a-HfO2 (6.7 OH/nm²), reaction O-H* + HfCl4 → O-HfCl3* + HCl at a full inhibitor layer of pinacolborane (bound by HBpin + H* → BC6H12O2* + H2; 3.3 per nm²), 1.19 nm² cell
functional: r²SCAN+rVV10
remark: not checked against measurements; includes a rearrangement of the surface; one patch of a glass that a learned potential made; other bonds change too; the separated products may be too high
overall energy change of reaction from isolated reactants to isolated products: -0.60 eV